Relaxed structures from a DFT study of these cases:
- tricarbonyl(trimethylenemethane)ruthenium adsorbed on a full inhibitor layer of octylphosphonic acid (bound by OctPO3H2 + OH* → PC8H18O3* + H2O; 4.1 per nm²) on amorphous SiO2 with 4.1 OH per nm²
- the reaction [C8H18O3P]* + Ru(tmm)(CO)3 → [C8H18O3P]Ru(tmm)(CO)2* + CO (Ru(tmm)(CO)3 = tricarbonyl(trimethylenemethane)ruthenium) at a full inhibitor layer of octylphosphonic acid (bound by OctPO3H2 + OH* → PC8H18O3* + H2O; 4.1 per nm²) on amorphous SiO2 with 4.1 OH per nm²
- the reaction Ru(tmm)(CO)3 → Ru(tmm)(CO)2* + CO (Ru(tmm)(CO)3 = tricarbonyl(trimethylenemethane)ruthenium) at a full inhibitor layer of octylphosphonic acid (bound by OctPO3H2 + OH* → PC8H18O3* + H2O; 4.1 per nm²) on amorphous SiO2 with 4.1 OH per nm²
- tricarbonyl(trimethylenemethane)ruthenium adsorbed on a full inhibitor layer of octylphosphonic acid (bound by OctPO3H2 + OH* → PC8H18O3* + H2O; 4.1 per nm²), less one molecule per cell, on amorphous SiO2 with 4.1 OH per nm²
- the reaction O-H* + Ru(tmm)(CO)3 → O-Ru(CO)3(tmm·H)* (Ru(tmm)(CO)3 = tricarbonyl(trimethylenemethane)ruthenium) at a full inhibitor layer of octylphosphonic acid (bound by OctPO3H2 + OH* → PC8H18O3* + H2O; 4.1 per nm²), less one molecule per cell, on amorphous SiO2 with 4.1 OH per nm²
- the reaction [C8H18O3P]* + Ru(tmm)(CO)3 → [C8H18O3P]Ru(tmm)(CO)2* + CO (Ru(tmm)(CO)3 = tricarbonyl(trimethylenemethane)ruthenium) at a full inhibitor layer of octylphosphonic acid (bound by OctPO3H2 + OH* → PC8H18O3* + H2O; 4.1 per nm²), less one molecule per cell, on amorphous SiO2 with 4.1 OH per nm²
- the reaction Ru(tmm)(CO)3 → Ru(tmm)(CO)2* + CO (Ru(tmm)(CO)3 = tricarbonyl(trimethylenemethane)ruthenium) at a full inhibitor layer of octylphosphonic acid (bound by OctPO3H2 + OH* → PC8H18O3* + H2O; 4.1 per nm²), less one molecule per cell, on amorphous SiO2 with 4.1 OH per nm²

They can include metastable forms and reference structures, such as a clean host or a free molecule. Learned potentials proposed many of the starting structures, and made any amorphous part.

A slab (C40H97O70P5Si29), relaxed in r2SCAN+rVV10 with the first 34 atoms held:
241
Lattice="12.0481 0 0 -0.1842 12.0409 0 0 0 35" pbc="T T F"
H 6.495 8.504 6
H 1.397 2.37 6.221
H 5.891 4.253 6.189
H 11.44 11.547 6.236
O 0.269 11.591 6.618
O 0.771 2.226 6.933
O 8.161 3.645 7.092
H 10.633 4.226 7.212
Si 6.606 3.958 7.436
Si 6.571 8.685 7.449
Si 0.771 0.764 7.654
O 7.192 10.182 7.743
H 2.94 4.14 7.884
Si 9.444 3.98 8.027
O 5.941 2.668 8.147
O 7.549 7.546 8.092
O 5.076 8.57 8.086
O 2.237 0.405 8.21
O 6.488 5.182 8.481
O 9.145 0.083 8.704
O 11.695 0.874 8.784
O 9.067 5.368 8.81
O 3.884 10.753 8.875
O 9.703 2.679 8.951
Si 7.654 6.183 8.968
Si 7.948 10.878 9.001
Si 3.326 0.06 9.346
Si 10.2 1.178 9.301
Si 4.285 9.267 9.312
O 8.806 9.659 9.647
O 2.968 8.441 9.835
O 6.863 11.426 10.101
O 5.329 9.28 10.562
O 2.308 11.819 10.685
Si 2.994 4.297 9.33
O 2.951 5.889 9.482
O 4.471 1.171 9.667
Si 5.36 2.529 9.68
O 4.374 3.762 9.977
O 1.793 3.568 10.141
O 7.348 6.433 10.546
Si 2.836 7.028 10.592
O 10.288 1.07 10.906
O 6.486 2.657 10.874
Si 9.233 9.474 11.196
O 1.404 6.834 11.332
O 10.741 9.974 11.389
O 11.711 3.232 11.521
O 4.146 7.02 11.563
Si 1.279 3.305 11.657
O 9.014 7.98 11.733
Si 7.118 11.455 11.696
O 9.015 3.16 11.768
Si 10.426 2.344 11.91
Si 4.957 8.397 11.908
Si 7.672 7.094 11.988
Si 2.012 0.305 12.13
O 7.816 0.865 12.141
Si 7.576 2.461 12.07
O 8.27 10.417 12.077
O 1.972 1.934 12.221
O 0.318 11.847 12.3
O 6.407 8.012 12.504
O 1.63 4.58 12.617
O 5.861 11.075 12.647
Si 11.462 10.586 12.693
Si 1.124 6.12 12.771
O 3.906 9.208 12.846
O 7.959 6.089 13.205
O 0.327 9.358 13.212
O 11.636 6.153 13.33
O 2.735 11.608 13.264
O 10.689 1.822 13.403
O 7.259 2.821 13.648
O 1.881 7.147 13.796
O 10.38 11.182 13.751
Si 3.306 10.244 13.939
Si 1.103 8.484 14.33
Si 5.901 11.168 14.271
Si 10.369 0.617 14.429
O 3.999 4.981 14.481
O 6.228 0.665 14.625
Si 7.431 1.709 14.833
H 3.12 4.701 14.841
Si 7.941 6.388 14.836
Si 11.086 6.637 14.801
O 9.553 7.02 14.817
O 7.152 10.234 14.788
O 8.821 0.885 14.87
O 6.244 5.903 14.882
O 2.229 9.492 14.9
O 4.541 10.62 14.91
O -0.058 7.921 15.317
H 9.935 9.455 15.545
P 4.951 5.519 15.599
O 7.439 7.875 15.591
O 11.358 0.61 15.695
O 1.62 4.409 15.666
H 4.469 7.845 15.665
O 8.362 5.149 15.884
O 11.353 5.469 15.917
P 7.629 9.342 15.975
H 11.599 1.48 16.065
H 9.229 10.959 16.113
H 3.146 6.878 16.291
C 4.233 7.002 16.321
C 9.293 9.887 16.311
O 7.179 2.269 16.354
P 0.394 4.473 16.484
O 11.637 3.126 16.577
O 5.139 4.479 16.688
H 10.707 3.322 17.003
H 4.934 2.932 17.206
O 6.722 9.587 17.195
H 6.513 10.591 17.347
O 6.296 12.019 17.338
P 8.562 4.904 17.418
P 6.479 1.452 17.54
H 6.315 4.647 17.451
O 5.025 2.019 17.599
H 10.095 6.68 17.602
H 10.959 9.799 17.619
O 9.466 3.742 17.671
C 4.724 7.254 17.746
H 4.329 9.376 17.721
C 9.874 9.709 17.72
H 5.817 7.314 17.751
H 2.022 6.568 17.94
H 0.347 7.077 17.983
H 8.438 7.175 17.961
O 7.156 4.773 18.061
H 9.689 8.707 18.099
C 0.639 4.948 18.196
C 9.193 6.406 18.151
C 1.068 6.391 18.442
H 4.474 6.388 18.367
C 4.163 8.52 18.382
H 3.076 8.431 18.493
H 9.823 11.704 18.533
H 1.389 4.245 18.574
H 8.283 10.873 18.593
H 8.437 1.809 18.748
H 11.75 4.72 18.715
C 9.356 10.731 18.733
C 7.379 1.895 19.007
H 7.201 2.955 19.187
H 5.883 8.895 19.608
C 9.485 6.333 19.651
C 4.799 8.783 19.742
H 4.415 10.898 19.838
H 10.134 5.476 19.86
C 1.223 6.732 19.925
H 10.067 7.224 19.916
H 11.59 9.486 19.926
H 1.531 7.781 20.004
H 7.407 0.053 20.129
H 3.16 5.8 20.086
C 7.037 1.075 20.248
H 7.532 7.028 20.244
C 9.605 10.311 20.178
H 5.952 0.997 20.365
H 0.25 6.662 20.427
H 4.665 7.899 20.381
H 9.113 9.344 20.356
H 11.559 11.181 20.374
H 7.757 5.306 20.454
C 4.255 10.01 20.462
H 9.211 2.843 20.558
C 8.262 6.271 20.559
H 3.168 9.914 20.58
C 11.075 10.214 20.566
H 1.852 4.836 20.745
C 2.231 5.862 20.666
H 9.114 11.022 20.853
H 9.696 1.236 21.052
C 9.105 2.108 21.363
C 7.636 1.717 21.505
H 11.07 3.95 21.554
H 5.978 10.347 21.711
H 7.06 2.618 21.752
H 1.273 9.209 21.804
C 4.893 10.22 21.83
H 4.671 0.283 22.02
C 8.648 6.508 22.011
H 3.006 7.37 21.997
C 11.277 9.825 22.025
H 11.771 2.433 22.079
C 2.544 6.376 22.065
H 9.145 7.481 22.083
H 10.877 8.816 22.192
H 4.385 5.283 22.288
H 9.396 5.765 22.319
H 1.075 10.875 22.302
H 7.513 1.032 22.352
C 11.111 3.25 22.398
H 4.764 9.309 22.432
C 0.687 9.863 22.459
C 9.706 2.701 22.632
H 1.607 6.518 22.619
C 4.328 11.408 22.599
H 6.74 7.236 22.673
H 10.687 10.493 22.666
H 3.243 11.291 22.687
C 3.454 5.439 22.848
H 2.976 4.453 22.919
H 6.95 5.509 22.863
H 9.059 3.512 22.992
C 7.467 6.47 22.97
H 7.859 9.25 23.174
H 0.608 4.447 23.283
H 9.717 1.944 23.424
C 11.729 3.959 23.6
H 11.059 4.764 23.928
C 0.895 9.446 23.907
H 6.024 11.668 23.928
C 4.938 11.562 23.985
H 0.532 8.428 24.077
H 4.366 6.861 24.18
H 9.65 7.873 24.237
H 1.952 9.469 24.185
C 3.782 5.935 24.25
C 7.96 9.208 24.261
C 7.867 6.662 24.433
H 4.727 0.395 24.505
H 0.647 2.221 24.464
H 5.473 4.614 24.58
H 0.354 10.107 24.589
H 8.508 10.099 24.574
H 4.729 10.684 24.602
C 8.666 7.936 24.715
H 6.953 9.269 24.683
C -0.016 3.034 24.773
H 8.456 5.795 24.757
H 2.85 6.2 24.764
C 4.541 4.902 25.073
H 6.962 6.667 25.051
H 11.125 2.584 25.18
H 3.943 3.996 25.2
H 0.474 3.574 25.585
H 8.861 7.993 25.79
H 4.793 5.278 26.066

A slab (C47H103O73P5RuSi29), relaxed in r2SCAN+rVV10 with the first 34 atoms held:
258
Lattice="12.0481 0 0 -0.1842 12.0409 0 0 0 35" pbc="T T F"
H 6.495 8.504 6
H 1.397 2.37 6.221
H 5.891 4.253 6.189
H 11.44 11.547 6.236
O 0.269 11.591 6.618
O 0.771 2.226 6.933
O 8.161 3.645 7.092
H 10.633 4.226 7.212
Si 6.606 3.958 7.436
Si 6.571 8.685 7.449
Si 0.771 0.764 7.654
O 7.192 10.182 7.743
H 2.94 4.14 7.884
Si 9.444 3.98 8.027
O 5.941 2.668 8.147
O 7.549 7.546 8.092
O 5.076 8.57 8.086
O 2.237 0.405 8.21
O 6.488 5.182 8.481
O 9.145 0.083 8.704
O 11.695 0.874 8.784
O 9.067 5.368 8.81
O 3.884 10.753 8.875
O 9.703 2.679 8.951
Si 7.654 6.183 8.968
Si 7.948 10.878 9.001
Si 3.326 0.06 9.346
Si 10.2 1.178 9.301
Si 4.285 9.267 9.312
O 8.806 9.659 9.647
O 2.968 8.441 9.835
O 6.863 11.426 10.101
O 5.329 9.28 10.562
O 2.308 11.819 10.685
Si 2.995 4.296 9.322
O 2.988 5.894 9.412
O 4.472 1.167 9.665
Si 5.357 2.528 9.679
O 4.365 3.754 9.981
O 1.782 3.598 10.145
Si 2.834 7.006 10.543
O 7.369 6.43 10.551
O 10.274 1.076 10.916
O 6.479 2.654 10.873
O 1.372 6.767 11.21
Si 9.209 9.505 11.221
O 11.709 3.195 11.538
O 4.143 6.981 11.517
O 10.662 10.112 11.524
Si 1.273 3.308 11.659
O 9.015 7.999 11.745
Si 7.093 11.469 11.688
O 8.996 3.161 11.781
Si 10.404 2.339 11.942
Si 4.955 8.353 11.877
Si 7.685 7.087 12
Si 2.015 0.313 12.124
Si 7.556 2.465 12.083
O 8.215 10.415 12.097
O 7.797 0.867 12.16
O 2.004 1.947 12.216
O 0.308 11.914 12.366
O 6.396 7.981 12.498
O 1.585 4.595 12.618
O 5.803 11.07 12.579
Si 1.069 6.144 12.687
O 3.896 9.15 12.81
Si 11.39 10.719 12.834
O 7.961 6.088 13.225
O 11.577 6.206 13.235
O 2.764 11.562 13.2
O 0.208 9.455 13.334
O 10.625 1.888 13.469
O 1.836 7.248 13.609
O 7.207 2.834 13.651
Si 3.306 10.192 13.886
O 10.449 11.356 14.012
Si 5.89 11.141 14.195
O 4.049 5.134 14.264
Si 1.059 8.489 14.304
O 6.196 0.635 14.538
H 3.104 5.018 14.554
Si 10.331 0.818 14.65
Si 11.047 6.602 14.742
O 7.195 10.245 14.68
O 9.532 7.058 14.832
Si 7.325 1.732 14.853
Si 7.942 6.362 14.869
O 2.226 9.466 14.864
O 4.551 10.561 14.851
O 8.741 0.971 14.998
O 6.297 5.79 14.956
H 1.097 11.885 15.036
O -0.045 7.834 15.304
O 1.762 5.242 15.472
P 4.889 5.58 15.505
H 4.567 7.926 15.473
H 1.832 1.43 15.639
O 7.339 7.862 15.556
H 2.93 0.075 15.672
O 11.293 5.306 15.729
C 1.879 0.353 15.782
H 9.829 9.377 15.762
O 11.21 1.158 15.948
O 8.449 5.173 15.926
P 7.487 9.335 15.916
H 11.838 2.45 15.998
H 3.134 7.041 15.975
C 4.213 7.125 16.127
O 0.534 3.166 16.164
P 0.619 4.697 16.24
O 6.841 2.246 16.334
C 9.114 9.724 16.511
H 0.127 10.298 16.547
H 9.143 10.815 16.483
O 4.839 4.534 16.604
H 4.475 3.044 16.709
O 4.425 2.048 16.919
O 6.427 9.686 16.967
H 6.143 10.68 17.091
O 5.86 0.004 17.218
H 4.023 9.511 17.17
C 1.324 11.983 17.158
P 5.83 1.489 17.312
H 6.165 4.553 17.307
P 8.452 4.611 17.394
C 0.487 10.858 17.403
O 9.171 3.32 17.486
H 0.453 7.245 17.537
C 4.505 7.463 17.591
H 5.584 7.524 17.758
H 9.894 8.178 17.786
O 6.976 4.664 17.906
C 9.487 9.182 17.911
Ru 11.577 0.647 18.037
H 2.309 1.75 17.954
C 0.681 5.134 17.972
H 2.765 8.673 18.032
C 3.854 8.796 17.977
C 9.696 0.354 18.136
H 2.037 6.78 18.107
C 1.832 0.813 18.207
H 10.186 6.011 18.211
H 4.149 6.646 18.227
O 8.574 0.289 18.318
C 0.972 6.607 18.259
H 10.32 9.796 18.263
H 0.637 10.262 18.298
H 1.432 4.488 18.437
H 11.766 4.847 18.39
H 8.592 6.74 18.397
C 9.157 5.816 18.514
H 7.586 8.483 18.651
C 11.322 2.347 18.909
C 6.249 2.032 18.972
H 7.31 2.283 18.953
C 8.379 9.165 18.968
H 7.897 10.144 19.025
H 2.033 0.435 19.203
H 5.716 2.965 19.169
H 5.461 9.451 19.241
C 4.367 9.4 19.28
H 4.026 10.44 19.346
C 0.57 7.029 19.672
H 6.399 0.033 19.769
C 11.873 0.084 19.768
O 11.315 3.117 19.751
H 11.524 7.028 19.752
H 0.88 8.07 19.832
C 5.933 0.984 20.041
H 9.361 4.285 20.027
C 9.079 5.337 19.974
H 4.854 0.794 20.065
H 7.242 6.443 20.298
H 9.267 7.76 20.342
H 7.048 4.714 20.356
C 8.807 8.749 20.369
H 4.204 7.605 20.478
C 3.952 8.67 20.549
H 0.811 5.121 20.634
H 9.84 5.867 20.558
C 7.72 5.523 20.652
H 2.238 6.141 20.711
H 2.861 8.72 20.66
H 10.755 9.611 20.702
C 1.142 6.155 20.779
O -0.116 11.841 20.849
H 8.212 2.467 20.886
H 7.892 8.634 20.964
H 9.421 10.727 20.986
H 8.438 0.743 21.124
C 9.743 9.685 21.115
C 6.411 1.406 21.43
C 7.918 1.625 21.524
H 5.897 2.326 21.737
H 5.686 9.023 21.771
C 4.612 9.253 21.793
H 4.541 10.349 21.765
H 6.116 0.635 22.151
C 7.839 5.559 22.169
C 0.719 6.602 22.172
H 11.671 6.679 22.204
H 10.062 3.076 22.27
H 1.103 7.61 22.366
H 5.946 4.634 22.544
H 8.439 4.705 22.507
H 5.886 6.386 22.538
H 8.395 6.455 22.474
C 9.776 9.348 22.602
H 10.484 1.424 22.67
H 9.989 8.277 22.719
C 8.401 1.896 22.943
C 6.488 5.529 22.87
C 9.877 2.278 22.999
H 0.814 4.634 23.002
H 8.771 9.499 23.017
H 3.937 7.654 23.06
C 4.009 8.747 23.096
H 11.795 9.927 23.058
H 2.978 9.11 23.175
C 1.174 5.637 23.261
H 2.271 5.578 23.262
H 10.623 11.212 23.26
H 7.8 2.706 23.378
C 10.783 10.14 23.423
H 8.212 1.013 23.563
H 4.263 3.981 23.861
H 11.397 3.061 24.297
H 5.819 8.764 24.285
C 4.806 9.175 24.32
C 10.353 2.742 24.373
C 6.597 5.547 24.39
H 4.893 10.263 24.367
H 11.647 6.124 24.64
H 1.148 8.128 24.613
H 9.784 3.634 24.663
H 7.229 4.71 24.715
C 0.688 5.998 24.663
H 7.121 6.459 24.696
H 4.619 6.294 24.774
C 4.523 4.146 24.908
C 10.683 9.822 24.908
C 5.254 5.468 25.112
H 10.81 8.751 25.085
H 10.771 0.773 25.177
H 5.143 3.305 25.231
C 1.344 7.25 25.232
H 4.341 8.838 25.248
H 0.88 5.157 25.337
H 2.428 7.122 25.289
H 9.705 10.109 25.302
C 10.231 1.68 25.459
H 3.594 4.116 25.481
H 11.443 10.346 25.491
H 9.191 1.402 25.638
H 5.414 5.628 26.183
H 0.98 7.47 26.237
H 10.644 2.033 26.406

A slab (C40H97O70P5Si29), relaxed in r2SCAN+rVV10 with the first 34 atoms held:
241
Lattice="12.0481 0 0 -0.1842 12.0409 0 0 0 35" pbc="T T F"
H 6.495 8.504 6
H 1.397 2.37 6.221
H 5.891 4.253 6.189
H 11.44 11.547 6.236
O 0.269 11.591 6.618
O 0.771 2.226 6.933
O 8.161 3.645 7.092
H 10.633 4.226 7.212
Si 6.606 3.958 7.436
Si 6.571 8.685 7.449
Si 0.771 0.764 7.654
O 7.192 10.182 7.743
H 2.94 4.14 7.884
Si 9.444 3.98 8.027
O 5.941 2.668 8.148
O 7.549 7.546 8.092
O 5.076 8.57 8.086
O 2.237 0.405 8.21
O 6.488 5.182 8.481
O 9.145 0.083 8.704
O 11.695 0.874 8.784
O 9.067 5.368 8.81
O 3.884 10.753 8.875
O 9.703 2.679 8.951
Si 7.654 6.183 8.968
Si 7.948 10.878 9.001
Si 3.326 0.06 9.346
Si 10.2 1.178 9.301
Si 4.285 9.267 9.312
O 8.806 9.659 9.647
O 2.968 8.441 9.835
O 6.863 11.426 10.101
O 5.329 9.28 10.562
O 2.308 11.819 10.685
Si 2.983 4.287 9.328
O 2.922 5.878 9.488
O 4.47 1.171 9.666
Si 5.355 2.532 9.679
O 4.367 3.763 9.976
O 1.784 3.531 10.12
O 7.355 6.424 10.552
Si 2.827 7.028 10.588
O 10.286 1.068 10.908
O 6.481 2.666 10.872
Si 9.225 9.478 11.201
O 1.391 6.863 11.326
O 10.731 9.977 11.42
O 11.708 3.225 11.532
Si 1.277 3.296 11.644
O 4.143 7.011 11.552
O 9.006 7.984 11.737
Si 7.111 11.462 11.693
O 9.012 3.164 11.754
Si 10.418 2.342 11.912
Si 4.954 8.388 11.902
Si 7.673 7.088 11.997
Si 2.005 0.297 12.131
O 7.805 0.873 12.142
Si 7.573 2.471 12.066
O 8.261 10.424 12.079
O 1.964 1.926 12.222
O 0.314 11.832 12.319
O 6.4 7.999 12.503
O 1.646 4.593 12.561
O 5.838 11.078 12.619
Si 11.445 10.585 12.731
Si 1.126 6.123 12.753
O 3.901 9.196 12.84
O 7.971 6.102 13.23
O 11.64 6.159 13.317
O 0.287 9.348 13.271
O 2.727 11.594 13.262
O 10.653 1.827 13.414
O 7.268 2.845 13.644
O 1.892 7.14 13.783
O 10.371 11.195 13.791
Si 3.301 10.23 13.934
Si 5.873 11.198 14.24
Si 1.108 8.461 14.347
Si 10.334 0.634 14.456
O 4.064 4.935 14.516
O 6.176 0.705 14.551
Si 7.397 1.715 14.816
H 3.16 4.663 14.831
Si 11.102 6.613 14.801
O 9.581 7.041 14.828
O 7.155 10.307 14.757
O 8.778 0.878 14.879
O 6.286 5.884 14.934
Si 7.964 6.421 14.861
O 2.238 9.474 14.904
O 4.538 10.617 14.897
O 1.612 4.316 15.409
O -0.012 7.859 15.359
O 7.423 7.923 15.514
H 9.892 9.528 15.527
P 4.996 5.481 15.643
O 11.314 0.666 15.727
H 4.394 7.786 15.721
O 11.36 5.38 15.855
P 7.587 9.381 15.928
O 8.408 5.277 15.996
H 11.599 1.528 16.081
O 7.091 2.243 16.338
P 0.508 4.478 16.377
H 3.147 6.746 16.388
C 4.228 6.93 16.383
C 9.249 9.832 16.351
H 9.272 10.925 16.405
O 5.207 4.451 16.738
O 11.822 3.151 16.759
H 10.795 3.287 17.005
O 6.645 9.594 17.126
O 6.124 11.988 17.218
H 4.948 2.965 17.276
O 9.429 3.399 17.294
H 6.402 10.599 17.269
P 8.666 4.682 17.405
P 6.418 1.403 17.511
H 6.436 4.539 17.507
O 5.015 2.06 17.702
H 1.384 6.249 17.703
H 10.766 9.073 17.663
C 9.683 9.22 17.686
C 4.735 7.218 17.796
H 5.817 7.377 17.773
H 9.249 8.224 17.779
H 4.121 9.289 17.766
C 1.052 5.226 17.914
H 3.061 4.432 17.974
O 7.279 4.581 18.107
H 10.397 6.233 18.065
H 4.572 6.335 18.424
C 4.067 8.428 18.44
C 9.527 5.778 18.541
H 1.848 3.356 18.637
C 2.155 4.406 18.587
H 0.187 5.301 18.578
H 2.998 8.216 18.583
H 8.409 1.349 18.78
H 8.837 6.574 18.822
H 8.285 10.468 18.761
C 9.289 10.056 18.904
C 7.377 1.647 18.993
H 9.967 10.913 18.993
H 7.385 2.712 19.21
H 10.599 4.158 19.487
H 5.735 9.105 19.613
C 9.918 4.963 19.782
C 4.702 8.774 19.782
H 6.704 11.817 19.949
C 2.461 4.903 19.994
H 2.772 5.954 19.952
H 8.609 8.384 20.045
H 3.884 10.754 19.983
C 6.782 0.845 20.153
H 5.705 1.039 20.216
H 4.481 4.16 20.17
H 9.024 4.462 20.169
C 9.298 9.227 20.181
H 10.292 8.786 20.329
H 4.774 7.862 20.388
H 3.239 3.005 20.613
H 1.539 4.88 20.592
H 11.455 6.274 20.55
C 3.949 9.835 20.577
C 3.522 4.061 20.697
H 2.916 9.498 20.737
C 10.541 5.778 20.906
H 9.858 6.577 21.21
H 7.654 3.324 21.281
H 7.91 10.463 21.252
H 3.136 0.344 21.427
H 8.508 1.036 21.444
C 8.878 9.983 21.432
C 7.423 1.194 21.495
H 9.588 10.793 21.639
H 6.067 2.83 21.821
H 11.46 4.045 21.784
H 5.297 5.807 21.844
H 5.573 10.594 21.769
C 7.138 2.624 21.945
C 4.598 10.117 21.93
H 3.726 6.574 22.001
C 10.863 4.904 22.112
H 7.05 0.492 22.249
H 4.611 0.892 22.222
C 3.694 4.421 22.17
C 3.676 0.348 22.376
C 4.356 5.774 22.408
H 8.068 8.256 22.421
H 4.811 9.158 22.421
H 9.927 4.487 22.506
H 2.708 4.401 22.647
H 4.287 3.648 22.672
C 8.761 9.077 22.65
H 9.733 8.608 22.85
H 0.562 5.893 22.881
C 3.761 10.974 22.879
H 3.081 0.918 23.093
H 2.809 10.465 23.065
C 11.596 5.648 23.222
C 7.541 2.916 23.388
H 11.095 6.606 23.402
H 8.589 2.63 23.544
H 7.493 3.999 23.559
H 7.302 10.244 23.712
H 11.68 2.846 23.806
H 4.271 11.03 23.848
H 1.217 3.581 23.888
C 4.639 6.069 23.879
C 8.281 9.788 23.908
H 5.19 7.013 23.952
H 8.963 10.614 24.142
H 5.614 2.473 24.231
H 6.741 1.135 24.323
H 5.302 5.293 24.28
H 2.687 6.899 24.334
C 6.664 2.224 24.426
C 0.263 3.495 24.421
C 11.674 4.877 24.538
C 3.382 6.157 24.737
H 2.854 5.202 24.778
H 7.466 8.041 24.897
H 10.664 4.768 24.954
C 8.179 8.844 25.099
H 0.195 5.468 25.266
H 9.146 8.378 25.308
H 0.947 1.854 25.675
C 0.495 2.842 25.777
H 3.62 6.446 25.763
C 7.01 2.608 25.858
H 6.953 3.698 25.96
H 7.855 9.361 26.003
H 8.051 2.337 26.064
H 11.603 2.725 26.321
H 1.158 3.452 26.395
H 5.052 2.242 26.708
H 6.142 0.86 26.805
C 6.091 1.95 26.878
H 6.354 2.228 27.9
